Task: estimate the DD-RSH-CAM with spin-orbit coupling result for monoclinic Zn2Ca2P3 in C2/m, #12.
Answer: calculated excess of the least direct gap over the band gap by DD-RSH-CAM 0.06 eV

Task: estimate the DD-RSH-CAM result for KScHBP2O9 in P-1.
Answer: calculated excess of the least direct gap over the band gap by DD-RSH-CAM 0.06 eV

Task: estimate the DD-RSH-CAM with spin-orbit coupling result for tetragonal Ga2ZnS4 in P-42m, #111.
Answer: calculated excess of the least direct gap over the band gap by DD-RSH-CAM 0.00 eV

Q: What does DD-RSH-CAM with spin-orbit coupling give for monoclinic Zn3Ag2F8 in C2/m, #12?
A: The calculated excess of the least direct gap over the band gap by DD-RSH-CAM is 0.00 eV.

Q: What does DD-RSH-CAM with spin-orbit coupling give for tetragonal Sn2BeMgP4 in I-4, #82?
A: The calculated excess of the least direct gap over the band gap by DD-RSH-CAM is 0.03 eV.

Q: What does DD-RSH-CAM with spin-orbit coupling give for Mo2SeS3 in P63/mmc?
A: The calculated excess of the least direct gap over the band gap by DD-RSH-CAM is 0.44 eV.

Q: What does DD-RSH-CAM with spin-orbit coupling give for orthorhombic Cd4OS3 in Pmn21, #31?
A: The calculated excess of the least direct gap over the band gap by DD-RSH-CAM is 0.00 eV.

Task: estimate the DD-RSH-CAM with spin-orbit coupling result for rhombohedral InNaO2 in R-3m, #166.
Answer: calculated excess of the least direct gap over the band gap by DD-RSH-CAM 0.09 eV

Task: estimate the DD-RSH-CAM with spin-orbit coupling result for orthorhombic CdBaO2 in Pnma, #62.
Answer: calculated excess of the least direct gap over the band gap by DD-RSH-CAM 0.12 eV

Task: estimate the DD-RSH-CAM with spin-orbit coupling result for corundum-type Nb2Mg4O9.
Answer: calculated excess of the least direct gap over the band gap by DD-RSH-CAM 0.00 eV

Task: estimate the DD-RSH-CAM with spin-orbit coupling result for AgAsS2 in R-3.
Answer: calculated excess of the least direct gap over the band gap by DD-RSH-CAM 0.22 eV

Q: What does DD-RSH-CAM give for beta-TiAl2O5 in Cmcm, #63?
A: The calculated excess of the least direct gap over the band gap by DD-RSH-CAM is 0.24 eV.

Q: What does DD-RSH-CAM with spin-orbit coupling give for orthorhombic AlZnON in Pmn21, #31?
A: The calculated excess of the least direct gap over the band gap by DD-RSH-CAM is 0.00 eV.

Task: estimate the DD-RSH-CAM with spin-orbit coupling result for cubic ordered Mg0.25Zn0.75S in P-43m, #215.
Answer: calculated excess of the least direct gap over the band gap by DD-RSH-CAM 0.00 eV

Q: What does DD-RSH-CAM with spin-orbit coupling give for tetragonal ordered Mg0.2Zn0.8S in I-4, #82?
A: The calculated excess of the least direct gap over the band gap by DD-RSH-CAM is 0.00 eV.

Q: What does DD-RSH-CAM with spin-orbit coupling give for rhombohedral ordered ZnSe0.75S0.25 in R3m, #160?
A: The calculated excess of the least direct gap over the band gap by DD-RSH-CAM is 0.00 eV.

Q: What does DD-RSH-CAM with spin-orbit coupling give for monoclinic ZnRbCl3 in P21, #4?
A: The calculated excess of the least direct gap over the band gap by DD-RSH-CAM is 0.00 eV.

Task: estimate the DD-RSH-CAM with spin-orbit coupling result for orthorhombic MoCu2O4 in Fddd, #70.
Answer: calculated excess of the least direct gap over the band gap by DD-RSH-CAM 0.03 eV

Q: What does DD-RSH-CAM with spin-orbit coupling give for KAg2TaSe4 in Ama2?
A: The calculated excess of the least direct gap over the band gap by DD-RSH-CAM is 0.00 eV.

Task: estimate the DD-RSH-CAM with spin-orbit coupling result for La2TiO5 in Pnma.
Answer: calculated excess of the least direct gap over the band gap by DD-RSH-CAM 0.07 eV

Q: What does DD-RSH-CAM with spin-orbit coupling give for trigonal ordered MoTe1.5Se0.5 in P3m1, #156?
A: The calculated excess of the least direct gap over the band gap by DD-RSH-CAM is 0.00 eV.

Q: What does DD-RSH-CAM with spin-orbit coupling give for tetragonal MgCu2SiSe4 in I-4, #82?
A: The calculated excess of the least direct gap over the band gap by DD-RSH-CAM is 0.00 eV.

Q: What does DD-RSH-CAM with spin-orbit coupling give for rhombohedral CdSbO3 in R3, #146?
A: The calculated excess of the least direct gap over the band gap by DD-RSH-CAM is 0.78 eV.

Q: What does DD-RSH-CAM with spin-orbit coupling give for tetragonal CuAg3S2 in I41/a, #88?
A: The calculated excess of the least direct gap over the band gap by DD-RSH-CAM is 0.00 eV.